DFT results

Q: What does SevenNet-l3i5 (machine-learned potential) give for K2WBr3Cl3 in Fmm2 (remark: doubtful: the cell and its end members may not have kept one structure)?
A: The alloy formation enthalpy from the Fm-3m parent compounds K2WCl6 and K2WBr6 is 6.635 meV/atom.